DFT results

Within rev-vdW-DF2, surface-bound CH3O on (210)-oriented HfSi (silicon termination, axial lengths b < c < a) (remark: this method missed its lab check) is found to have a formation energy (against CH4(g), H2O(g) and H2(g)) of -0.37 eV. substitutional F at the O site in amorphous Ga2O3 (O position with first-shell Ga at 1.83, 1.91, 1.92 Å in the undefected host, EF at the CB minimum, (1/2)F2 and (1/2)O2 as energy references) was studied in DFT-r2SCAN (remark: a learned potential made the glass; not checked against measurements; one site in one model), where its formation energy (charge +1) equals 0.44 eV. substitutional N at the O site in a-InGaZnO with In:Ga:Zn = 2:3:1 (mean over 3 sites with 1 In + 2 Ga + 1 Zn around the defect's anion, Fermi level at the conduction band minimum, against ½N2 and ½O2) was studied in DFT-HSE06 (remark: a learned potential made the glass; not checked against measurements, and a related check on crystals missed), where its formation energy (charge -1) equals 3.59 eV. Within r²SCAN+rVV10//rev-vdW-DF2, CCO adsorbed on Rh(111) already carrying 7.9 O adatoms per square nanometre (slab area 1.01 × 10⁻¹⁴ cm² per cell) (remark: the same calculation in rev-vdW-DF2 missed its lab check on clean surfaces; the layer rearranges into a higher form than its reference, and a lower one may exist; the search may have missed a lower arrangement of the layer; the slab's lower magnetic state isn't used) is found to have a formation energy (against CH4(g), H2O(g) and H2(g)) of 4.24 eV and a change in adsorption energy from the clean surface (positive if weaker) of 1.10 eV. Within DFT-r2SCAN, substitutional F at the O site in a-InGaZnO with In:Ga:Zn = 1:1:4 (site mean, EF set to the CBM, μ values = ½E(F2) and ½E(O2)) (remark: a learned potential made the glass; not checked against measurements) is found to have a formation energy (charge +1) of -1.02 eV. CH3C(O)CHC(CH2)O adsorbed on Ru(10-11) was studied in rev-vdW-DF2 (remark: this method missed its lab check), where its formation energy (against CH4(g), H2O(g) and H2(g)) equals 3.07 eV. Within HISS, O_i defect in amorphous In-Ga oxide, cation ratio In:Ga = 2:1 (at a site where it rests at charge 0 as a peroxide ion, with O bonded to Ga at 2.03 Å, In at 2.17 Å, In at 2.58 Å, and O bonded to Ga at 2.13 Å, In at 2.23 Å, Fermi level at the conduction band minimum, against ½O2) (remark: a learned potential made the glass; not checked against measurements, and a related check on crystals missed; a single hole may be bound too weakly; one site in one model) is found to have a formation energy (charge -1) of 0.53 eV. Within RPBE//rev-vdW-DF2, Mo(NH3)F5 adsorbed on Mo/N-terminated β-Mo2N(001) (remark: the same calculation in rev-vdW-DF2 missed its lab check) is found to have a formation energy (against Mo(s), HF(g), NH3(g) and H2(g)) of -3.71 eV. the F_O defect in a-Ga-Zn-O (Ga/Zn = 1/1) (O site originally coordinated by two Ga (1.83, 1.84 Å) and one Zn (1.98 Å), Fermi level at the CBM, referenced to ½F2 and ½O2) was studied in DD-PBE0 (remark: a learned potential made the glass; not checked against measurements; one site in one model), where its formation energy (charge +1) equals 1.12 eV and its formation energy (charge -1) equals 0.30 eV. CH3N(CH2)CH3 adsorbed on Cu(111) was studied in RPBE//rev-vdW-DF2 (remark: the same calculation in rev-vdW-DF2 missed its lab check), where its formation energy (against CH4(g), NH3(g) and H2(g)) equals 4.13 eV. Within HSE06 (relaxed in HSE06), interstitial F in amorphous Ga-Zn oxide (Ga:Zn = 1:2) (at a site where it rests at charge -1 as a fluoride ion, with F bonded to Ga at 1.95 Å, Zn at 2.09 Å, Zn at 2.41 Å, Fermi level at the conduction band minimum, against ½F2) (remark: a learned potential made the glass; not checked against measurements; one site in one model) is found to have a formation energy (charge -1) of -3.72 eV. Al(CH3)2 on the Al-precovered (12.8 atoms nm⁻²), Al/Ni-terminated NiAl(110) surface (slab area 0.94 × 10⁻¹⁴ cm² per cell) was studied in RPBE//rev-vdW-DF2 (remark: the same calculation in rev-vdW-DF2 missed its lab check on clean surfaces; an adsorbed state may be short-lived), where its formation energy (against Al(s), CH4(g) and H2(g)) equals 1.29 eV and its change in adsorption energy from the clean surface (positive if weaker) equals 0.47 eV.